Simulation summary

InAgZr2 (P4/mmm, no. 123)
functional: HSE
elastic constant C13: 91.28 GPa
elastic constant C33: 138.6 GPa
elastic constant C44: 66.45 GPa
Hill-averaged Poisson ratio: 0.338
isotropic aggregate VP: 4.387 km s⁻¹
S-wave velocity of the polycrystalline material: 2.172 km s⁻¹

GaAlS3 (R3c)
functional: r²SCAN
elastic constant C13: 56.18 GPa
elastic constant C33: 182.4 GPa
elastic constant C44: 36.11 GPa
Hill-averaged Poisson ratio: 0.303
isotropic aggregate VP: 6.743 km s⁻¹
S-wave velocity of the polycrystalline material: 3.583 km s⁻¹

HfY2MgO6 (R-3, no. 148)
functional: HSEsol
elastic constant C13: 36.50 GPa
elastic constant C33: 134.4 GPa
elastic constant C44: 50.07 GPa
Hill-averaged Poisson ratio: 0.240
isotropic aggregate VP: 5.825 km s⁻¹
S-wave velocity of the polycrystalline material: 3.407 km s⁻¹

Ag3Ti (P63/mmc, no. 194)
functional: GGA-PBEsol
elastic constant C13: 79.57 GPa
elastic constant C33: 220.8 GPa
elastic constant C44: 42.25 GPa
highest Γ-point phonon frequency of the simulation cell: 209.6 cm⁻¹
maximum site-projected spin moment: 0.665 μB
enthalpy of mixing ΔH_mix with respect to pure P63/mmc titanium and P63/mmc silver: 97.48 meV per atom

RhVMo2 (P4/mmm, no. 123)
functional: GGA-PBEsol
elastic constant C13: 224.6 GPa
elastic constant C33: 326.6 GPa
elastic constant C44: 84.98 GPa
isotropically averaged Drude plasma energy: 5.164 eV
basal-plane Drude plasma energy ħω_p: 5.230 eV
bare c-axis plasma frequency ωp,c: 5.029 eV

RuZnGa2 (P4/mmm)
functional: r²SCAN
remark: doubtful: it relaxed to a cell whose proportions differ from the given one's by over 8%
elastic constant C13: 137.1 GPa
elastic constant C33: 194.4 GPa
elastic constant C44: 68.82 GPa
isotropically averaged Drude plasma energy: 6.199 eV
basal-plane Drude plasma energy ħω_p: 5.999 eV
bare c-axis plasma frequency ωp,c: 6.580 eV

PbCsSb (P63mc, no. 186)
functional: LDA
elastic constant C13: 15.91 GPa
elastic constant C33: 40.04 GPa
elastic constant C44: 16.62 GPa
Hill-averaged Poisson ratio: 0.270
isotropic aggregate VP: 2.574 km s⁻¹
S-wave velocity of the polycrystalline material: 1.445 km s⁻¹

HfTaC2 (R3m, no. 160)
functional: GGA-PBEsol
elastic constant C13: 148.1 GPa
elastic constant C33: 611.5 GPa
elastic constant C44: 121.6 GPa
isotropically averaged Drude plasma energy: 4.098 eV
basal-plane Drude plasma energy ħω_p: 4.646 eV
bare c-axis plasma frequency ωp,c: 2.687 eV

IrCu2Ga (P4/mmm)
functional: GGA-PBEsol
elastic constant C13: 158.0 GPa
elastic constant C33: 274.3 GPa
elastic constant C44: 108.2 GPa
Hill-averaged Poisson ratio: 0.324
isotropic aggregate VP: 4.970 km s⁻¹
S-wave velocity of the polycrystalline material: 2.534 km s⁻¹

MoRu2Co (P4/mmm)
functional: GGA-PBEsol
elastic constant C13: 247.3 GPa
elastic constant C33: 449.0 GPa
elastic constant C44: 219.9 GPa
isotropically averaged Drude plasma energy: 6.147 eV
basal-plane Drude plasma energy ħω_p: 6.290 eV
bare c-axis plasma frequency ωp,c: 5.850 eV

CdLiKO2 (P3m1, no. 156)
functional: GGA-PBEsol
elastic constant C13: 44.61 GPa
elastic constant C33: 119.1 GPa
elastic constant C44: 35.29 GPa
Hill-averaged Poisson ratio: 0.280
isotropic aggregate VP: 4.942 km s⁻¹
S-wave velocity of the polycrystalline material: 2.730 km s⁻¹

NiRh2Ge (P4/mmm, no. 123)
functional: GGA-PBEsol
elastic constant C13: 220.5 GPa
elastic constant C33: 272.7 GPa
elastic constant C44: 123.0 GPa
Hill-averaged Poisson ratio: 0.344
isotropic aggregate VP: 5.670 km s⁻¹
S-wave velocity of the polycrystalline material: 2.766 km s⁻¹

Pt3ZrS8 (P-3m1, no. 164)
functional: HSE06+D3(BJ)
elastic constant C13: 28.56 GPa
elastic constant C33: 41.76 GPa
elastic constant C44: 22.37 GPa
Hill-averaged Poisson ratio: 0.252

Ir4Sb4TeSe3 (R3, no. 146)
functional: GGA-PBEsol
elastic constant C13: 94.23 GPa
elastic constant C33: 233.3 GPa
elastic constant C44: 95.71 GPa
Hill-averaged Poisson ratio: 0.256
isotropic aggregate VP: 4.845 km s⁻¹
S-wave velocity of the polycrystalline material: 2.776 km s⁻¹

LiSrAs (P63/mmc, no. 194)
functional: optB88-vdW
elastic constant C13: 20.80 GPa
elastic constant C33: 66.04 GPa
elastic constant C44: 35.65 GPa
Hill-averaged Poisson ratio: 0.169
isotropic aggregate VP: 4.750 km s⁻¹
S-wave velocity of the polycrystalline material: 2.998 km s⁻¹

Ba2CaSbBr2Cl (P4/mmm)
functional: HSE
elastic constant C13: 8.26 GPa
elastic constant C33: 75.57 GPa
elastic constant C44: 10.43 GPa
Hill-averaged Poisson ratio: 0.250
isotropic aggregate VP: 3.538 km s⁻¹
S-wave velocity of the polycrystalline material: 2.043 km s⁻¹

Hf2ZrS2Se4 (P-3m1, no. 164)
functional: rVV10
elastic constant C13: 11.56 GPa
elastic constant C33: 42.96 GPa
elastic constant C44: 10.56 GPa
Hill-averaged Poisson ratio: 0.238

NbGaPb2O6 (P4/mmm, no. 123)
functional: GGA-PBEsol
elastic constant C13: 116.0 GPa
elastic constant C33: 271.9 GPa
elastic constant C44: 88.25 GPa
Hill-averaged Poisson ratio: 0.279
isotropic aggregate VP: 5.819 km s⁻¹
S-wave velocity of the polycrystalline material: 3.221 km s⁻¹

GaLuO3 (R32, no. 155)
functional: GGA-PBEsol
elastic constant C13: 126.1 GPa
elastic constant C33: 242.6 GPa
elastic constant C44: 66.46 GPa
Hill-averaged Poisson ratio: 0.326
isotropic aggregate VP: 5.770 km s⁻¹
S-wave velocity of the polycrystalline material: 2.929 km s⁻¹

Pt2HfS4Se2 (P-3m1, no. 164)
functional: rVV10
elastic constant C13: 23.05 GPa
elastic constant C33: 35.73 GPa
elastic constant C44: 15.63 GPa
Hill-averaged Poisson ratio: 0.249

RhMoTa2 (P4/mmm, no. 123)
functional: GGA-PBEsol
elastic constant C13: 174.8 GPa
elastic constant C33: 396.8 GPa
elastic constant C44: 84.38 GPa
Hill-averaged Poisson ratio: 0.343
isotropic aggregate VP: 5.032 km s⁻¹
S-wave velocity of the polycrystalline material: 2.460 km s⁻¹

InAl3As3Sb (P3m1)
functional: GGA-PBEsol
elastic constant C13: 32.47 GPa
elastic constant C33: 127.3 GPa
elastic constant C44: 25.34 GPa
Hill-averaged Poisson ratio: 0.283
empirically predicted hardness HV: 4.750 GPa
isotropic aggregate VP: 4.866 km s⁻¹

RuMo2 (I4/mmm, no. 139)
functional: GGA-PBEsol
elastic constant C13: 236.7 GPa
elastic constant C33: 370.5 GPa
elastic constant C44: 81.46 GPa
Hill-averaged Poisson ratio: 0.382
isotropic aggregate VP: 5.924 km s⁻¹
S-wave velocity of the polycrystalline material: 2.588 km s⁻¹

Zn2MgSSe2 (I-4m2, no. 119)
functional: GGA-PBEsol
elastic constant C13: 52.38 GPa
elastic constant C33: 85.42 GPa
elastic constant C44: 29.55 GPa
Hill-averaged Poisson ratio: 0.334
isotropic aggregate VP: 4.692 km s⁻¹
S-wave velocity of the polycrystalline material: 2.343 km s⁻¹

GdZn2Al2 (I4/mmm)
functional: HSE
elastic constant C13: 62.32 GPa
elastic constant C33: 124.4 GPa
elastic constant C44: 62.45 GPa
maximum site-projected spin moment: 7.159 μB
Hill-averaged Poisson ratio: 0.233
isotropic aggregate VP: 5.021 km s⁻¹

dizirconium carbide (R-3m, no. 166)
functional: GGA-PBEsol
elastic constant C13: 63.29 GPa
elastic constant C33: 207.1 GPa
elastic constant C44: 46.20 GPa
Hill-averaged Poisson ratio: 0.262
isotropic aggregate VP: 5.880 km s⁻¹
S-wave velocity of the polycrystalline material: 3.337 km s⁻¹

BaPdH6 (R-3m)
functional: GGA-PBEsol
elastic constant C13: 22.72 GPa
elastic constant C33: 46.96 GPa
elastic constant C44: 19.44 GPa
Hill-averaged Poisson ratio: 0.259
isotropic aggregate VP: 3.586 km s⁻¹
S-wave velocity of the polycrystalline material: 2.045 km s⁻¹

InZnTiZr (P4mm, no. 99)
functional: GGA-PBEsol
elastic constant C13: 87.69 GPa
elastic constant C33: 157.0 GPa
elastic constant C44: 80.98 GPa
isotropically averaged Drude plasma energy: 3.500 eV
basal-plane Drude plasma energy ħω_p: 4.031 eV
bare c-axis plasma frequency ωp,c: 2.063 eV

AlAuTa2 (P4/mmm, no. 123)
functional: GGA-PBEsol
elastic constant C13: 147.6 GPa
elastic constant C33: 263.9 GPa
elastic constant C44: 121.6 GPa
isotropically averaged Drude plasma energy: 4.641 eV
basal-plane Drude plasma energy ħω_p: 5.450 eV
bare c-axis plasma frequency ωp,c: 2.283 eV

Cd4CsP3 (P4/mmm, no. 123)
functional: GGA-PBEsol
elastic constant C13: 16.39 GPa
elastic constant C33: 43.79 GPa
elastic constant C44: 11.48 GPa
Hill-averaged Poisson ratio: 0.273
isotropic aggregate VP: 3.214 km s⁻¹
S-wave velocity of the polycrystalline material: 1.796 km s⁻¹

FrIrF6 (R-3)
functional: GGA-PBEsol
elastic constant C13: 3.52 GPa
elastic constant C33: 26.19 GPa
elastic constant C44: 2.26 GPa
maximum site-projected spin moment: 0.994 μB
Hill-averaged Poisson ratio: 0.286
isotropic aggregate VP: 1.613 km s⁻¹

TiGe2O6 (P-31m, no. 162)
functional: GGA-PBEsol
elastic constant C13: 150.1 GPa
elastic constant C33: 329.8 GPa
elastic constant C44: 167.0 GPa
Hill-averaged Poisson ratio: 0.254
isotropic aggregate VP: 8.688 km s⁻¹
S-wave velocity of the polycrystalline material: 4.991 km s⁻¹